Task: estimate the r²SCAN result for the copper chromium titanium sulfide CuCrTi2S6 (Cm).
Answer: computed band gap 0.59 eV

Task: estimate the r²SCAN result for the palladium mercury boride Pd6Hg2B (Fm-3m).
Answer: computed band gap 0.00 eV

Q: What does r2SCANh give for Ca7Ga16CrSe16S16 (P2)?
A: The computed band gap is 2.68 eV.

Task: estimate the HSE06 result for the zinc molybdenum nitride Zn3MoN4 (Pnma).
Answer: computed band gap 3.00 eV